Computed values

[r2SCAN+rVV10] ScNi2(100) grown on ZnF2(100): shortest nearest-neighbor distance across the interface = 1.96 Å, interface dipole Δ = -1.58 eV
[r2SCAN+rVV10] P4/mmm Ba2Nb5O9(001) on P63mc InN(11-20): shortest nearest-neighbor distance across the interface = 2.20 Å, interface dipole Δ = -0.997 eV
[r2SCAN+rVV10] TaP(101) grown on AlN(10-10): shortest nearest-neighbor distance across the interface = 1.83 Å, interface dipole Δ = 1.23 eV
[r2SCAN+rVV10] Bi(0001) grown on cubic ZnS(110), lattice match 2: shortest nearest-neighbor distance across the interface = 2.97 Å, interface dipole Δ = -0.630 eV
[r2SCAN+rVV10] Fm-3m HfC(100) on P63mc AlN(11-20): shortest nearest-neighbor distance across the interface = 2.15 Å, interface dipole Δ = -0.242 eV
[r2SCAN+rVV10] cubic TaN(100) grown on hexagonal GaN(10-10): shortest nearest-neighbor distance across the interface = 1.95 Å, interface dipole Δ = -1.12 eV
[r2SCAN+rVV10] P6/mmm LaZn5(0001) on P42/mnm ZnF2(101): shortest nearest-neighbor distance across the interface = 2.36 Å, interface dipole Δ = -1.19 eV
[r2SCAN+rVV10] Pm-3m NiAl(110) on P42/mnm SnO2(110), fit 2: shortest nearest-neighbor distance across the interface = 1.89 Å, interface dipole Δ = -1.18 eV
[r2SCAN+rVV10] VH2(111) grown on trigonal GeO2(10-11): shortest nearest-neighbor distance across the interface = 1.76 Å
[r2SCAN+rVV10] In(001) grown on AgGaS2(110): shortest nearest-neighbor distance across the interface = 2.58 Å, interface dipole Δ = -1.18 eV
[r2SCAN+rVV10] Ti(10-10) grown on BaZrO3(100): shortest nearest-neighbor distance across the interface = 1.94 Å, interface dipole Δ = 1.04 eV
[r2SCAN+rVV10] Fm-3m Al(100) on Fm-3m CaS(100), fit 2: shortest nearest-neighbor distance across the interface = 2.55 Å, interface dipole Δ = 1.28 eV
[r2SCAN+rVV10] Cmcm YGe(111) on Fm-3m CaO(100): shortest nearest-neighbor distance across the interface = 2.28 Å, interface dipole Δ = 2.05 eV
[r2SCAN+rVV10] Au(100) grown on PbCl2(100), lattice match 3: shortest nearest-neighbor distance across the interface = 2.63 Å, interface dipole Δ = -0.262 eV
[r2SCAN+rVV10] Cu(100) grown on SrTiO3(100): shortest nearest-neighbor distance across the interface = 2.05 Å, interface dipole Δ = 0.599 eV
[r2SCAN+rVV10] Fm-3m ScB12(100) on Fm-3m LiCl(100): shortest nearest-neighbor distance across the interface = 2.80 Å, interface dipole Δ = 0.563 eV
[r2SCAN+rVV10] fcc Co(111) grown on MgO(100): shortest nearest-neighbor distance across the interface = 2.35 Å, interface dipole Δ = 1.89 eV
[r2SCAN+rVV10] SiO2(101) [I-42d] grown on cubic C(111): shortest nearest-neighbor distance across the interface = 1.41 Å
[r2SCAN+rVV10] CuAu3(100) grown on CaS(100): shortest nearest-neighbor distance across the interface = 2.58 Å, interface dipole Δ = 1.85 eV
[r2SCAN+rVV10] Ru(10-10) grown on MgB4(001): shortest nearest-neighbor distance across the interface = 2.17 Å, interface dipole Δ = 0.183 eV
[r2SCAN+rVV10] IrO2(110) grown on MgI2(0001): shortest nearest-neighbor distance across the interface = 2.79 Å, interface dipole Δ = 1.05 eV
[r2SCAN+rVV10] TiSi2(001) [Fddd] grown on CaS(100): shortest nearest-neighbor distance across the interface = 2.57 Å, interface dipole Δ = 0.867 eV
[r2SCAN+rVV10] ScS(100) grown on Mg2Sn(110): shortest nearest-neighbor distance across the interface = 2.93 Å, interface dipole Δ = -1.19 eV
[r2SCAN+rVV10] NdGa2(10-11) grown on NbFeSb(110): shortest nearest-neighbor distance across the interface = 2.50 Å, interface dipole Δ = -0.234 eV
[r2SCAN+rVV10] Pmmn CuTe(001) on P63/mmc BN(0001): shortest nearest-neighbor distance across the interface = 3.59 Å, interface dipole Δ = 0.200 eV
[r2SCAN+rVV10] DyH2(110) grown on YAlO3(100): shortest nearest-neighbor distance across the interface = 2.21 Å, interface dipole Δ = -0.881 eV
[r2SCAN+rVV10] P63/mmc Zr2InN(0001) on R-3m B6P(0001): shortest nearest-neighbor distance across the interface = 2.24 Å, interface dipole Δ = -0.136 eV
[r2SCAN+rVV10] Cu(100) grown on SnO2(100): shortest nearest-neighbor distance across the interface = 1.94 Å, interface dipole Δ = -1.50 eV
[r2SCAN+rVV10] Ag(100) grown on Li2S(111): shortest nearest-neighbor distance across the interface = 2.59 Å, interface dipole Δ = 1.52 eV
[r2SCAN+rVV10] tetragonal YSi2(001) grown on TiCoSb(110): shortest nearest-neighbor distance across the interface = 2.20 Å, interface dipole Δ = 0.430 eV
[r2SCAN+rVV10] Cmcm YSi(001) on I-42m Cu2ZnGeS4(001): shortest nearest-neighbor distance across the interface = 2.33 Å, interface dipole Δ = -1.25 eV
[r2SCAN+rVV10] Sn(100) grown on CaO(100): shortest nearest-neighbor distance across the interface = 2.23 Å, interface dipole Δ = 1.61 eV